Computed values

We ran DFT-PBEsol on Be3Cd2Zn2S7 (beryllium cadmium zinc sulfide) (space group No. 160) and found that its ρ_calc is 3.907 g/cm3, its nearest-neighbor distance averaged over all atoms is 2.205 angstrom, its unit-cell edge length a is 3.703 angstrom, its c is 65.17 angstrom and its average S-site bond length (first coordination sphere) is 2.255 angstrom.
We ran DFT-PBE on GeMg2NbO6 (space group No. 146) and found that its ρ_calc is 4.623 g/cm3, its nearest-neighbor distance averaged over all atoms is 1.955 angstrom, its unit-cell edge length a is 5.232 angstrom, its c is 14.10 angstrom and its average of the 6 shortest interatomic distances from the Nb site is 2.040 angstrom.
We ran DFT-PBE on CSiSnTa (space group No. 156) and found that its ρ_calc is 8.286 g/cm3, its nearest-neighbor distance averaged over all atoms is 2.222 angstrom, its unit-cell edge length a is 3.183 angstrom, its c is 15.52 angstrom and its average Ta-site bond length (first coordination sphere) is 2.650 angstrom.
When S3TeVW (space group No. 156) is calculated with PBE+D3(BJ), the ρ_calc is 6.913 g/cm3, the nearest-neighbor distance averaged over all atoms is 2.436 angstrom, the unit-cell edge length a is 3.243 angstrom, the c is 12.09 angstrom and the average of the 3 shortest interatomic distances from the W site is 2.397 angstrom.
We ran DFT-PBEsol on AlO7Si2Y (space group No. 5) and found that its ρ_calc is 3.924 g/cm3, its nearest-neighbor distance averaged over all atoms is 1.703 angstrom, its unit-cell edge length a is 6.509 angstrom, its length of lattice vector b is 8.229 angstrom, its c is 4.560 angstrom and its β (conventional cell) is 100.2 degrees.
We ran DFT-PBE on SnPbSi2O8 (space group Pmmm) and found that its ρ_calc is 6.442 g/cm3, its nearest-neighbor distance averaged over all atoms is 1.903 angstrom, its unit-cell edge length a is 3.010 angstrom, its length of lattice vector b is 6.537 angstrom, its c is 6.682 angstrom and its average of the 6 shortest interatomic distances from the Pb site is 2.107 angstrom.
When PbSnZr2O6 (space group P4/mmm) is calculated with DFT-PBEsol, the ρ_calc is 7.088 g/cm3, the nearest-neighbor distance averaged over all atoms is 2.238 angstrom, the unit-cell edge length a is 4.137 angstrom, the c is 8.274 angstrom and the average of the 6 shortest interatomic distances from the Zr site is 2.068 angstrom.
We ran DFT-PBEsol on Al3As2Sb (space group No. 119) and found that its ρ_calc is 3.924 g/cm3, its nearest-neighbor distance averaged over all atoms is 2.507 angstrom, its unit-cell edge length a is 4.130 angstrom, its c is 17.49 angstrom and its average of the 4 shortest interatomic distances from the Sb site is 2.618 angstrom.